First-principles data

## monoclinic Mg2 Pb1 Se4 Zn1 (Pm)
TM results
median optical transition energy: 4.692 eV

## trigonal Bi1 Cl6 Mg1 Rb1 (P312)
AK13 results
median optical transition energy: 11.33 eV

## hexagonal O1 Sr1 (P6<sub>3</sub>/mmc), +2% (11-20) biaxial strain, out-of-plane dimension fixed
HSE06+BSE results
median optical transition energy: 7.537 eV

## rhombohedral F6 Fe1 K1 (R-3), in the KOsF<sub>6</sub> lattice
hybrid DFT (HSE06) results
remark: doubtful: the result may have an error that comes from the set-up or the analysis
median optical transition energy: 7.168 eV